Computed values

Calculations on Rb2LiFe3F12 (space group #12) with r²SCAN yield a net moment of 0.28 μB/atom.

Calculations on TaWTi (space group P3m1) with GGA-PBEsol yield a density of states within about 0.2 eV of the Fermi level of 1.305 states/eV per atom and a mean Fermi velocity of 2.943 10⁵ m/s.

Calculations on CoCr2O5 (space group P21) with PBE+U yield a largest spin moment on one atom of 2.950 μB.

With rVV10, we obtain for WV3Se4Te4 (space group #156) an energy of formation of -0.37 eV/atom.